First-principles data

Calculations on an O atom (bonded to H and C, and to W of the surface) of intact adsorbed acetic acid on bare W(110) (coverage 0.88 per nm²) with PBEsol ΔSCF on r²SCAN+rVV10 geometries (remark: its lab check passed, but had no case like this; at best metastable, as a reacted form is lower) yield a core-level O 1s binding energy (from the Fermi level, calibrated to one measured line) of 533.43 eV.